CdIn2SiAs2P2 (Fmm2) was studied in GGA-PBEsol (remark: doubtful), where its static dielectric constant equals 15.7.
Within LDA, monoclinic Sn2Bi2Te4S (Cm) (remark: doubtful: the cell and its end members may not have kept one structure) is found to have a mixing enthalpy with respect to Cm Sn2Bi2Te5 and Cm Sn2Bi2S5 of 26.76 meV/atom.
Within GGA-PBEsol, rhombohedral ScZnAlO4 (R3m) (-1.2% uniaxial strain parallel to [0001]) is found to have a cell volume per atom of 10.7 A^3/atom.
Within HSE, YAlTe3 (P21/m) is found to have a ΔHf of -1.07 eV atom⁻¹.